Simulation summary

Within ωB97M-V/SMD//B3LYP-D4, the aqueous cleavage of the Si-O bond of Si(C3H7)(OH)2-OSiH3 (a cluster model of a low-k film or a silane's monolayer) by acid hydrolysis with H3O⁺ (microsolvated by 3 extra waters, 1 mol/L etchant, associative route) (remark: this method missed its lab check; the change with temperature is unreliable; probably too high, as the hydronium must stay beside the bond) is found to have an overall free-energy barrier ΔG‡ (80 °C, largest climb from the reactants or any earlier minimum) of 100.7 kJ mol⁻¹, a log10 of the Eyring rate constant per bond (s⁻¹) at 80 °C and 1 M etchant of -2.0, an overall free-energy barrier ΔG‡ (160 °C, largest climb from the reactants or any earlier minimum) of 117.0 kJ mol⁻¹ and a log10 of the Eyring rate constant per bond (s⁻¹) at 160 °C and 1 M etchant of -1.2.
Within ωB97M-V/SMD//B3LYP-D4, the wet-chemical oxidation of the Ge-Ge bond in a GeH$_{2}$F-GeH$_{3}$ cluster representing germanium by aqueous PAA (peracetic acid) (microsolvated by 3 additional H2O, c(etchant) = 1 mol/L, oxidation in multiple steps) (remark: this method missed its lab check; the change with temperature is unreliable; probably too high, as this functional overestimates saddles with a long O-O bond; ωB97M-V's barriers for Ge and SiGe are far above those from measured etch rates) is found to have an overall free-energy barrier ΔG‡ (80 °C, largest climb from the reactants or any earlier minimum) of 137.9 kJ mol⁻¹ and a log10 of the Eyring rate constant per bond (s⁻¹) at 80 °C and 1 M etchant of -7.5.
the aqueous cleavage of the Si-N bond of Si(NHSiH3)3-NH2 (a cluster model of silicon nitride) by H2O2 (keeping its O-O bond) (microsolvated by 3 extra waters, 1 mol/L etchant, associative route) was studied in ωB97M-V/SMD//B3LYP-D4 (remark: this method missed its lab check; the change with temperature is unreliable; ωB97M-V's Si-N barriers are far below those from measured etch rates), where its overall free-energy barrier ΔG‡ (80 °C, largest climb from the reactants or any earlier minimum) equals 65.5 kJ mol⁻¹ and its log10 of the Eyring rate constant per bond (s⁻¹) at 80 °C and 1 M etchant equals 3.2.
Si-N bond scission by aqueous H$_{3}$PO$_{4}$ in Si(NH$_{2}$)$_{2}$F-NHSiH$_{3}$ (a model cluster for Si3N4) (microsolvated by 4 extra waters, 1 mol/L etchant, associative route) was studied in ωB97M-V/SMD//B3LYP-D4 (remark: this method missed its lab check; the change with temperature is unreliable; probably overstates the barrier, as another protonated group would leave first; ωB97M-V's Si-N barriers are far below those from measured etch rates), where its overall free-energy barrier ΔG‡ (80 °C, largest climb from the reactants or any earlier minimum) equals 34.2 kJ mol⁻¹, its log10 of the Eyring rate constant per bond (s⁻¹) at 80 °C and 1 M etchant equals 7.8, its overall free-energy barrier ΔG‡ (160 °C, largest climb from the reactants or any earlier minimum) equals 33.8 kJ mol⁻¹ and its log10 of the Eyring rate constant per bond (s⁻¹) at 160 °C and 1 M etchant equals 8.9.
Si–O bond cleavage by aqueous H$_{2}$PO$_{4}$⁻ in the low-k organosilicate cluster model Si(CH$_{3}$)$_{3}$-OSiH$_{3}$ (direct reaction in 1 M etchant without forming an adduct, 3 extra explicit solvent waters) was studied in ωB97M-V/SMD//B3LYP-D4 (remark: this method missed its lab check; the change with temperature is unreliable), where its overall free-energy barrier ΔG‡ (80 °C, largest climb from the reactants or any earlier minimum) equals 125.7 kJ mol⁻¹, its log10 of the Eyring rate constant per bond (s⁻¹) at 80 °C and 1 M etchant equals -5.7, its overall free-energy barrier ΔG‡ (160 °C, largest climb from the reactants or any earlier minimum) equals 141.2 kJ mol⁻¹ and its log10 of the Eyring rate constant per bond (s⁻¹) at 160 °C and 1 M etchant equals -4.1.
the aqueous cleavage of the Ge-S bond of Ge(OH)3-SGeH3 (a cluster model of sulfur-passivated germanium) by acid hydrolysis with H3O⁺ (3 further explicit waters, etchant at 1 mol/L, associative path) was studied in ωB97M-V/SMD//B3LYP-D4 (remark: this method missed its lab check; the change with temperature is unreliable; probably too high, as the hydronium must stay beside the bond), where its overall free-energy barrier ΔG‡ (80 °C, largest climb from the reactants or any earlier minimum) equals 116.1 kJ mol⁻¹, its log10 of the Eyring rate constant per bond (s⁻¹) at 80 °C and 1 M etchant equals -4.3, its overall free-energy barrier ΔG‡ (160 °C, largest climb from the reactants or any earlier minimum) equals 133.5 kJ mol⁻¹ and its log10 of the Eyring rate constant per bond (s⁻¹) at 160 °C and 1 M etchant equals -3.1.
the aqueous cleavage of the Si-N bond of Si(NH2)2(OH)-NHSiH3 (a cluster model of silicon nitride) by water (helped by HF) (3 further explicit waters, etchant at 1 mol/L, associative path) was studied in ωB97M-V/SMD//B3LYP-D4 (remark: this method missed its lab check; the change with temperature is unreliable; probably overstates the barrier, as another protonated group would leave first; ωB97M-V's Si-N barriers are far below those from measured etch rates), where its Gibbs energy of activation at 80 °C taken as the largest increase from the reactants or any preceding minimum on or off the reaction path equals 59.2 kJ mol⁻¹ and its log10 of the Eyring rate constant per bond (s⁻¹) at 80 °C and 1 M etchant equals 4.1.
the Ta–O bond-breaking step in the wet etching of Ta$_{2}$O$_{5}$ (modeled by the TaO(OH)$_{2}$-OTaO(OH)$_{2}$ cluster) by aqueous HO$_{2}$⁻ with retention of the etchant's O–O bond (3 additional explicit water molecules, 1 M etchant, pathway in which the metal first binds the incoming group) was studied in ωB97M-V/SMD//B3LYP-D4 (remark: this method missed its lab check; the change with temperature is unreliable; rough, as its top isn't a saddle; the metal has fewer neighbors than in many solids, so may react far more easily than its film; the metal may hold too few waters; ωB97M-V's barriers on metals are below measured ones; forms with a further bridge, which can be much lower, were left out), where its Gibbs energy of activation at 80 °C taken as the largest increase from the reactants or any preceding minimum on or off the reaction path equals 64.5 kJ mol⁻¹ and its log10 of the Eyring rate constant per bond (s⁻¹) at 80 °C and 1 M etchant equals 3.3.
Within ωB97M-V/SMD//B3LYP-D4, the aqueous cleavage of the Sn-N bond of Sn(OH)3-NHSn(OH)3 (a cluster model of the oxidised surface of a nitride of Sn) by OH⁻ (3 further explicit waters, etchant at 1 mol/L, hydrolysis) (remark: this method missed its lab check; the change with temperature is unreliable; the metal has fewer neighbors than in many solids, so may react far more easily than its film; the metal may hold too few waters; ωB97M-V's barriers on metals are below measured ones; forms with a further bridge, which can be much lower, were left out) is found to have an overall free-energy barrier ΔG‡ (80 °C, largest climb from the reactants or any earlier minimum) of 54.0 kJ mol⁻¹ and a log10 of the Eyring rate constant per bond (s⁻¹) at 80 °C and 1 M etchant of 4.9.
Within ωB97M-V/SMD//B3LYP-D4, the aqueous cleavage of the Sb-O bond of Sb(OH)2-OSb(OH)2 (a cluster model of the native oxide of a III-V compound of Sb) by acid hydrolysis with H3O⁺ (3 further explicit waters, etchant at 1 mol/L, associative path) (remark: this method missed its lab check; the change with temperature is unreliable; probably too high, as the hydronium must stay beside the bond) is found to have an overall free-energy barrier ΔG‡ (80 °C, largest climb from the reactants or any earlier minimum) of 38.1 kJ mol⁻¹, a log10 of the Eyring rate constant per bond (s⁻¹) at 80 °C and 1 M etchant of 7.2, an overall free-energy barrier ΔG‡ (160 °C, largest climb from the reactants or any earlier minimum) of 55.4 kJ mol⁻¹ and a log10 of the Eyring rate constant per bond (s⁻¹) at 160 °C and 1 M etchant of 6.3.
Within ωB97M-V/SMD//B3LYP-D4, HF$_{2}$⁻-induced Si–O scission of Si(NH$_{2}$)(OH)$_{2}$-OSiH$_{3}$ (SiON cluster model) in water (microsolvated by 3 extra waters, 1 mol/L etchant, associative route) (remark: this method missed its lab check; the change with temperature is unreliable; probably overstates the barrier, as another protonated group would leave first) is found to have an overall free-energy barrier ΔG‡ (80 °C, largest climb from the reactants or any earlier minimum) of 60.9 kJ mol⁻¹ and a log10 of the Eyring rate constant per bond (s⁻¹) at 80 °C and 1 M etchant of 3.9.
the aqueous oxidation of the Si-H bond of Si(OSiH3)3-H (a cluster model of silicon's native oxide) by ClO⁻ (3 further explicit waters, etchant at 1 mol/L, multistep oxidation) was studied in ωB97M-V/SMD//B3LYP-D4 (remark: this method missed its lab check; the change with temperature is unreliable), where its overall free-energy barrier ΔG‡ (80 °C, largest climb from the reactants or any earlier minimum) equals 82.8 kJ mol⁻¹ and its log10 of the Eyring rate constant per bond (s⁻¹) at 80 °C and 1 M etchant equals 0.6.